Calculated properties

Compound  Symmetry  Case  Method  Remark  E_form at the VBM (q = +1) [eV]  E_form at the VBM (q = 0) [eV]
triclinic Ba4TiN4  P-1, #2  S dopant on a N site, Wyckoff 2i, x = 0.08, y = 0.64, z = 0.14, at equilibrium with the decomposition phases  r²SCAN with HSE06 band edges  further charges may be stable  0.19  1.47